We ran r2SCAN on HSE06 geometries on oxygen substituting for arsenic paired with silicon substituting for gallium (O_As–Si_Ga) in GaAs (charge +1, spin 1/2, about C1 symmetry, nucleus: As with 4 Ga at 2.44 to 2.45 Å, 2.45 Å from the atom with the most spin) (remark: this charge is never the stable one) and found that its ⁷⁵As nuclear quadrupole coupling constant is 19.8 MHz and its net unpaired spin inside the atomic Voronoi polyhedron is 0.066 electrons.